Within PBEsol, monoclinic (P21/c) HfO2 with Si on 6.25% of the cation sites (clamped to the polar phase's (001) plane at -2% biaxial strain, in its own lowest orientation, one quasi-random Hf30Si2O64 cell) (remark: not checked against measurements) is found to have a minimum pseudocubic lattice parameter of 4.888 Å, a bpc (apc ≤ bpc ≤ cpc) of 5.159 Å and a longest edge of the pseudocubic cell of 5.316 Å. Within transition-state theory on optB88-vdW//r²SCAN+rVV10, H2O adsorbed on a full inhibitor layer of ethanol (bound by EtOH + OH* → C2H5O* + H2O; 3.4 per nm²) on amorphous SiO2 with 4.1 OH/nm² (1.45 nm² supercell, gas pressure 10 Pa) (remark: r2SCAN+rVV10 missed its lab check on layers' densities and losses; one patch of a glass that a learned potential made; the slab has a lower form) is found to have a log10 of the equilibrium fractional coverage of the molecular (non-dissociated) precursor state at 250 °C, ignoring its reactions of -6.9. An F atom (in F2N; bonded to N; one of 2 alike) of reacted NF3 (split into F2N (on Si) and F (on Si)) on H/Si(111) (1 ML, one H on each top Si) (at a coverage of 0.87/nm²) was studied in r²SCAN ΔSCF on r²SCAN+rVV10 geometries (remark: not checked against measurements; other products may be lower), where its initial-state contribution to the fluorine 1s chemical shift from fluorine bonded to nitrogen in NF3 vapour equals -1.69 eV. Ge(NH2) → Ge + NH2 (gas phase) was studied in B2GP-PLYP-D3(BJ)//ωB97X-D3(BJ) (remark: not checked against measurements; an atom's spin-orbit lowering may be too small), where its bond dissociation energy (BDE) at 0 K equals 3.64 eV. A C atom (bonded to 2 H, O and C) of intact adsorbed BuOH on amorphous Al2O3 with 7.2 OH per nm² (coverage 0.90 per nm²) was studied in r²SCAN ΔSCF on r²SCAN+rVV10 geometries (remark: one small patch, and a learned potential made the glass; the surface is metastable, as it has a lower form), where its BE(C 1s) relative to E_vac of the surface prior to adsorption (single-line experimental calibration) equals 292.40 eV. Within harmonic transition-state theory on r²SCAN+rVV10//rev-vdW-DF2, the reaction MoO(CH3)Cl2* + H* → MoOCl2* + CH4* on Mo(110) (remark: the same calculation in rev-vdW-DF2 missed its lab check on barriers; a bond is so stretched that an adsorbate may be little more than its pieces; a lower path, on which other bonds change too, may exist; the barrier may be far too high, as the path may not begin at the reactant's lowest pose; further bonds break past the saddle) is found to have a base-10 logarithm of the per-site forward rate constant in s⁻¹ at 200 °C and unit coverages of -4.5, a base-10 logarithm of the per-site forward rate constant in s⁻¹ at 300 °C and unit coverages of -1.4 and a base-10 logarithm of the per-site forward rate constant in s⁻¹ at 400 °C and unit coverages of 0.7. one Zr atom on suspended single-layer 1H-MoS2 with one O substituting for S on the upper side (adsorbed from above, 81-atom sheet supercell) was studied in HSE06+rVV10 on r²SCAN+rVV10 geometries, where its E_HOMO − E_vac (atom side) equals -4.56 eV and its bottom empty electronic level, measured from the vacuum level on the side where the atom sits equals -3.82 eV. One CH4 molecule in P-doped amorphous SiO2 (PSG) with eight Si atoms for every P atom (simulation cell Si32P4O74) (single-cell bottleneck, center-to-nearest-atom distance 2.82 Å in the pristine glass, closest approach 2.44 Å between H and O) was studied in transition-state theory on r²SCAN+rVV10 (remark: not checked against measurements; the glass is a bond-switching model; bonds of the glass change; the gas only turns or shifts at the saddle; counted from a lower form of the glass; one of the path's saddles is unconfirmed, so the barrier may be too low; uncertain by an order of magnitude or more; a real film may be far more permeable), where its log10 permeability coefficient (mol m⁻¹ s⁻¹ Pa⁻¹) for that cell at 25 °C, dilute gas equals -37.6, its log10 permeability coefficient (mol m⁻¹ s⁻¹ Pa⁻¹) for that cell at 200 °C, dilute gas equals -29.3, its log10 permeability coefficient (mol m⁻¹ s⁻¹ Pa⁻¹) for that cell at 400 °C, dilute gas equals -25.0 and its log10 permeability coefficient (mol m⁻¹ s⁻¹ Pa⁻¹) for that cell at 900 °C, dilute gas equals -20.5. Within optB88-vdW//rev-vdW-DF2, the reaction ring-C6* → chain-C6* on Si-terminated NiSi2(111) (chain-C6: a chain of bare carbon atoms, ring-C6: a ring of bare carbon atoms) (remark: not checked against measurements; the surface itself rearranges) is found to have a reaction energy at infinite separation of the adsorbed species of -1.87 eV. Within RPBE//r²SCAN+rVV10, the reaction GaCl3(g) → GaCl2* + Cl* (dissociative adsorption; GaCl2 goes to the N atom and Cl to the Al atom) at two bonded surface atoms (bare Al and bare N) on AlN(10-10) surface without adsorbates (lateral cell area of 1.23 nm²) (remark: r2SCAN+rVV10 missed its lab check on barriers; a higher saddle may lie on the way; the saddle covers only a later part of the step; the saddle may be that of another motion) is found to have a barrier height referenced to the adsorbed state of -0.02 eV, a ΔETS with reactants at infinite separation as reference of -2.47 eV and a reverse activation barrier Ea(rev) of 0.17 eV. Within CCSD(T)//ωB97X-D3(BJ), cleavage of the GeF–F bond in gas-phase GeF2 (remark: not checked against measurements) is found to have a bond dissociation energy (BDE) at 0 K of 5.67 eV. An O atom (bonded to 2 In, 1 Ga and 1 Zn at 2.02 to 2.20 Å) in non-crystalline In–Ga–Zn oxide with [In]:[Ga]:[Zn] = 2:2:1 (sample 7, generated by quenching, no defect introduced) was studied in LAK on r²SCAN geometries (remark: such values missed their lab check; a learned potential made the glass), where its oxygen-17 quadrupolar coupling C_Q equals 2.73 MHz. the Cl-loss channel forming WCl5⁻ in DEA to gaseous WCl6 was studied in ωB97M-V//ωB97X-D3(BJ) (remark: not checked against measurements), where its thermochemical reaction threshold ΔE(0 K) equals -1.72 eV. the reaction SiBr* → Br* + Si* on Si-terminated Mo3Si(110) was studied in r²SCAN+rVV10//rev-vdW-DF2 (remark: the same calculation in rev-vdW-DF2 missed its lab check; the saddle is mainly another motion than the bond's breaking), where its forward activation barrier from the adsorbed reactant equals 0.30 eV. The reaction O-H* + Mo(NtBu)2(NMe2)2 → O-Mo(NtBu)2(NMe2)* + HNMe2 (Mo(NtBu)2(NMe2)2 = bis(tert-butylimido)bis(dimethylamido)molybdenum) on OH-covered Cu2O(100) (5.6 bridging OH per nm²), a model for native Cu oxide (1.43 nm² supercell, gas pressure 10 Pa) was studied in transition-state theory on optB88-vdW//r²SCAN+rVV10 (remark: r2SCAN+rVV10 missed its lab check on sticking probabilities), where its log₁₀ of the net reaction rate per surface site (s⁻¹) at 150 °C, side reactions ignored equals 4.1, its log₁₀ of the net reaction rate per surface site (s⁻¹) at 250 °C, side reactions ignored equals 3.2, its log₁₀ of the net reaction rate per surface site (s⁻¹) at 350 °C, side reactions ignored equals 1.7 and its log₁₀ of the net reaction rate per surface site (s⁻¹) at 450 °C, side reactions ignored equals 0.7. Within r²SCAN-D4//PBE0-D3(BJ), the gas-phase reaction [CdI2]2 → 2 CdI2 (remark: not checked against measurements) is found to have a ΔH_298K of dissociation of 82.2 kJ/mol. the gas-phase reaction Ag(NEtMe) → Ag(NHMe) + C2H4 was studied in PBE0-D3(BJ), where its imaginary frequency of the transition state (absolute value) equals 1904 cm^-1, its internuclear distance of the partially broken C-H bond in the activated complex equals 1.494 Å, its internuclear distance of the partially broken N-C bond in the activated complex equals 1.520 Å and its transition-state N-H bond length (bond being formed) equals 1.252 Å. an added Cu atom in a-Al3O3N (charge q = +2, EF − E_VBM = Eg/2, mean of the per-cell minimum-energy sites) was studied in PBEsol on r²SCAN geometries (remark: not checked against measurements; a learned potential made the glass; charge or spin leaves the guest in some cells; the glass settled further in some cells), where its heat of solution relative to bulk Cu equals 2.33 eV and its solution energy relative to a free copper atom equals -1.75 eV. Within r²SCAN-D4//ωB97X-D3(BJ), gaseous ScCl2(NEtMe) (name: dichloro(ethylmethylamido)scandium) (remark: not checked against measurements) is found to have a vertical IE of 8.56 eV, an adiabatic ionisation energy to the rearranged cation of 7.73 eV, a vertical electron affinity (VEA) of 0.91 eV, an adiabatic electron affinity Eea of 1.16 eV and an anion VDE of 1.33 eV. An H atom (neighbours In at 1.78 Å (which has 5 O), In at 2.31 Å (5 O); nearest O at 2.51 and 2.66 Å) at an O vacancy holding one H (charge +1; as H on metal; the missing O was bonded to 1 In, 1 Ga and 1 Zn; nearest metals In at 1.9 Å, Ga at 2.3 Å, Zn at 2.4 Å, In at 2.8 Å and In at 3.4 Å) in amorphous InGaZnO4 was studied in HSE06 on r²SCAN geometries (remark: such values missed their lab check, which had only other elements; a learned potential made the glass), where its quadrupolar coupling C_Q(²H) equals 0.053 MHz and its quadrupolar asymmetry parameter ηQ equals 0.33. The vacancy–H complex (V_{Si}–H_{i}) in 4H-SiC (4H polytype, charge -2, spin 1/2, on the quasi-cubic site of Si, about C1 symmetry, nucleus: Si with 4 C at 1.84 to 1.90 Å, 1.84 Å from the atom with the most spin) was studied in PBEsol on HSE06 geometries (remark: the isotropic part lacks core polarization), where its A_iso(²⁹Si) equals 20.5 MHz and its anisotropic part b of the silicon-29 hyperfine interaction (where A∥ = a + 2b) equals 0.78 MHz. The reaction O-H* + MoO2Cl2 → O-MoO2Cl* + HCl (first ligand exchange) on amorphous HfO2 with 6.7 OH per nm² (1.19 nm² cell) was studied in rev-vdW-DF2//r²SCAN+rVV10 (remark: not checked against measurements; one patch of a glass that a learned potential made; other bonds change too), where its reaction energy ΔE, separated reactants → separated products equals -0.42 eV, its reaction energy ΔE, separated reactants → adsorbed products (before desorption) equals -0.95 eV and its E_des (product) equals 0.52 eV. An O atom (neighbours In at 2.11 Å (which has 5 O), In at 2.26 Å (5 O), In at 2.26 Å (5 O), In at 2.62 Å (6 O); 2.75 Å from the defect) at an O vacancy (charge 0; the missing O was bonded to 3 In; nearest metals In at 1.5 Å, In at 2.0 Å, In at 2.3 Å, In at 3.4 Å and In at 3.6 Å) in amorphous In2O3 (spectrum broadened by 1 eV, photon energies calibrated using the experimental ZnO peak) was studied in r²SCAN with a full core hole (remark: such values missed their lab check; a learned potential made the glass; it may ionize in a larger cell), where its leading-edge position of the O K-edge XAS at σ_abs = 0.25 Mb equals 530.64 eV, its center of gravity of the O K-edge absorption from 528 to 548 eV equals 537.73 eV, its energy of the 1st of 4 peaks in the oxygen K-edge X-ray absorption spectrum equals 532.5 eV, its O K-edge NEXAFS peak energy (2nd peak out of 4) equals 535.4 eV, its O K-edge absorption peak energy (3rd of 4 peaks) equals 537.1 eV and its energy position of peak 4 of 4 in the O K-edge X-ray absorption near-edge structure equals 544.4 eV. O vacancy near the amorphous ZrO2/amorphous Al2O3 interface (0.1 Å into the amorphous Al2O3 from interface 1, total charge 0, reaction: the O vacancy + H2 → 2 H on its cations) was studied in HSE06 (remark: one path at one site in one model; not checked against measurements), where its final-state energy, EFS, with the bare neutral site and H2 in the gas phase as the energy zero equals -1.61 eV. An O atom (bonded to 2 In and 2 Zn; 3.64 Å from the defect) at an O vacancy holding one H (charge +1; as H on metal; the missing O was bonded to 1 In and 3 Zn; nearest metals Zn at 1.8 Å, In at 2.1 Å, Zn at 2.3 Å, Zn at 2.5 Å and Zn at 3.6 Å) in amorphous In-Ga-Zn oxide (In:Ga:Zn = 1:1:2) was studied in r2SCAN (remark: such values missed their lab check; a learned potential made the glass), where its oxygen-17 quadrupolar coupling C_Q equals -3.47 MHz and its quadrupolar asymmetry parameter ηQ equals 0.63. Within r²SCAN-D4//ωB97X-D3(BJ), the gas-phase ion-pair formation e⁻ + SiMe3(CF3) → SiMe3⁺ + CF3⁻ + e⁻ (remark: not checked against measurements) is found to have a thermochemical reaction threshold ΔE(0 K) of 8.49 eV. A Cu atom occupying a Ga lattice site in monoclinic Ga2O3 (charge +1, spin 3/2, on the Ga site with 6 O at a mean 2.00 Å, about Cs symmetry, nucleus: Cu with 6 O at 1.94 to 2.03 Å, part of the defect and with the most spin) was studied in HSE06 (remark: transition-metal guests' couplings missed their lab check; much of the isotropic part may be the PAW potential's error; the orbital term is left out, and may be large), where its copper-63 hyperfine interaction along the principal axis of weakest coupling equals -197 MHz, its ⁶³Cu principal hyperfine coupling constant (intermediate in magnitude) equals -199 MHz, its principal value of A(⁶³Cu) with the largest magnitude equals -227 MHz and its core-polarization contribution to the isotropic hyperfine coupling constant of ⁶³Cu equals -111 MHz. lone Re atom on a substrate-free pristine 1H-WSe2 single layer was studied in r²SCAN+rVV10 (remark: this method missed its lab check; a lower state that displaces an atom of the sheet isn't counted), where its formation energy at the most stable site, referenced to bulk Re equals 5.98 eV. gaseous H2SO4 (name: sulfuric acid) was studied in PBE0-D3(BJ)//ωB97X-D3(BJ) (remark: not checked against measurements), where its adiabatic EA with the anion optimized to a complex of weakly interacting fragments equals 1.85 eV and its negative-ion vertical detachment energy (ion made up of loosely held fragments) equals 4.17 eV. gaseous WCl5(PMe3) (name: pentachloro(trimethylphosphine)tungsten) was studied in ωB97M-V//ωB97X-D3(BJ) (remark: not checked against measurements; far from the other functionals), where its vertical IE equals 8.18 eV, its adiabatic ionization energy equals 7.98 eV and its anion VDE equals 3.60 eV. Within PBEsol (partly with r²SCAN force constants) + T-matrix and Boltzmann transport, an Au substitutional in C (Fd-3m) (q = -1, S = 2/2, without phonon–carrier scattering, n_def = 1×10²⁰ cm⁻³) (remark: the same calculation in r2SCAN missed its lab check on dopants that give free carriers; leaves out scattering by the defect's spin or reorientation; rough, as its spin state depends on the k-points) is found to have a mean inverse phonon lifetime at 4 THz from the defect mass difference alone of 39 ns⁻¹, a mean inverse phonon lifetime at 6 THz from the defect mass difference alone of 1500 ns⁻¹, a mean inverse phonon lifetime at 8 THz from the defect mass difference alone of 180 ns⁻¹, a mean inverse phonon lifetime at 12 THz from the defect mass difference alone of 69 ns⁻¹, a mean inverse phonon lifetime at 16 THz from the defect mass difference alone of 54 ns⁻¹ and a mean inverse phonon lifetime at 24 THz from the defect mass difference alone of 80 ns⁻¹. The reaction Si-N + HBr → Si-Br + H-N of one molecule with one Si-N bond in Si36N22C28H54 model of a-SiCN:H at 39 at% H (mean of representative bonds, n = 3) was studied in r²SCAN+rVV10 (remark: barely checked against measurements; the glass is a bond-switching model; probably about 0.2 eV too low, to judge by coupled cluster on molecules; many such bonds gave no path; at some sites the molecule is no longer intact at the start), where its ETS − E(lowest state of the molecule beside the bond) equals 0.79 eV.